Calculated properties

PET-OMat-S (machine-learned potential) gives CuNiIr (space group I4mm) (pressurized to 5 GPa) a volume per atom of 12.2 Å^3/atom.